Calculated properties

## ilmenite-type MgSnO₃, at a pressure of 2.5 GPa
GLLB-SC results
directionally averaged hole effective mass (harmonic mean): 2.337 m₀

## orthorhombic ordered MoS₀.₅Se₁.₅ in Pmn2₁
r2SCAN+D3(BJ) results
directionally averaged hole effective mass (harmonic mean): 0.864 m₀

## rhombohedral Mg₂TiGeO₆ in R3
PBE+U results
directionally averaged hole effective mass (harmonic mean): 1.727 m₀

## InSbSe3 in R3m, -1.5% biaxial strain in the (0001) plane
PBEsol+D3 results
directionally averaged hole effective mass (harmonic mean): 0.284 m₀
strain energy E_s: 3.440 meV atom⁻¹
average in-plane stress (σ_xx + σ_yy)/2 (tensile > 0): -1.460 GPa